With DFT (LDA), we obtain for Hf7 Ru1 [I4/mmm, #139] an electronic DOS in a window of about ±0.2 eV centered on the Fermi energy of 1.305 states/eV per atom.

Calculations on Fe1 Mg1 Mn1 V1 [F-43m, #216] with MS-PBEl (remark: doubtful) yield an electronic DOS in a window of about ±0.2 eV centered on the Fermi energy of 0.674 states/eV per atom, a mean carrier speed at the Fermi energy of 3.255 10⁵ m/s, a spin polarization ratio near the Fermi energy of -17.67 % and a largest local magnetic moment (spin contribution) of 3.570 Bohr magnetons.

With DFT-PBEsol, we obtain for Ag1 Cu1 Rh4 [Amm2, #38] (on the lattice of Co4AgCu) an electronic DOS in a window of about ±0.2 eV centered on the Fermi energy of 1.396 states/eV per atom, a Hill-averaged shear modulus G$_H$ of 127.5 GPa, a modulus of elasticity (Hill average) of 352.4 GPa, a VRH Poisson's ratio of 0.382, a polycrystalline longitudinal sound velocity of 6.955 km s⁻¹ and a polycrystalline shear wave velocity of 3.035 km s⁻¹.

Calculations on In5AsSb4 [R3m] with DFT (LDA) yield an electronic DOS in a window of about ±0.2 eV centered on the Fermi energy of 0.045 states/eV per atom.

Calculations on LaYAgAl [P4mm] with DFT-HSE06 yield an electronic DOS in a window of about ±0.2 eV centered on the Fermi energy of 0.500 states/eV per atom and a mean carrier speed at the Fermi energy of 4.658 10⁵ m/s.

Calculations on Ca2 O6 Ta1 Zr1 [R3, #146] with DFT-HSE06 yield an electronic DOS in a window of about ±0.2 eV centered on the Fermi energy of 0.249 states/eV per atom.

Calculations on Hf2 Se3 Ta1 Te3 [P3m1, #156] with DFT (LDA) yield an electronic DOS in a window of about ±0.2 eV centered on the Fermi energy of 0.424 states/eV per atom.

With rev-vdW-DF2, we obtain for Pt2In [P63/mmc] an electronic DOS in a window of about ±0.2 eV centered on the Fermi energy of 0.294 states/eV per atom.

Calculations on As2 Cr1 Mn1 [Pmn2$_1$, #31] (-0.5% biaxial strain in the (100) plane) with HSEsol (remark: doubtful: it relaxed to a cell whose proportions differ from the given one's by over 8%) yield an electronic DOS in a window of about ±0.2 eV centered on the Fermi energy of 0.240 states/eV per atom, a spin polarization ratio near the Fermi energy of 69.52 %, a largest local magnetic moment (spin contribution) of 4.073 Bohr magnetons, a ΔE vs. the undeformed cell of 0.333 meV per atom and an average in-plane stress (σ$_{xx}$ + σ$_{yy}$)/2 (tensile > 0) of -0.629 GPa.

Calculations on Ba1 Ge4 Ni2 Sr1 Zn2 [C222, #21] with DFT-HSE06 yield an electronic DOS in a window of about ±0.2 eV centered on the Fermi energy of 0.356 states/eV per atom.

Calculations on As2 In5 N3 [R3m, #160] with DFT-r2SCAN (remark: doubtful) yield an electronic DOS in a window of about ±0.2 eV centered on the Fermi energy of 0.077 states/eV per atom.

With MGGAC, we obtain for In1 Ni1 Pt6 [P4/mmm, #123] (+1% biaxial strain in the (100) plane) an electronic DOS in a window of about ±0.2 eV centered on the Fermi energy of 1.192 states/eV per atom.